DFT results

Compound & Symmetry & Method & Remark & Result \\
\hline
NaLa2TaS4O2 & P1 & PBEsol & - & ΔE$_{f}$ -2.15 eV atom⁻¹ \\
tetragonal Ba$_{3}$GaO$_{4}$F & I4/mcm, No. 140 & SevenNet-l3i5 (machine-learned potential) & - & lowest optical-branch frequency at the BZ center (negative for an imaginary mode) 24.90 cm-1 \\
tetragonal YScTa & I4mm, No. 107 & SevenNet-l3i5 (machine-learned potential) & - & lowest optical-branch frequency at the BZ center (negative for an imaginary mode) 76.92 cm-1 \\
rhombohedral H$_{4}$PbNCl$_{3}$ & R3, No. 146 & PBEsol & without LO-TO splitting & ω$_{max}$(Γ) 3291 cm-1 \\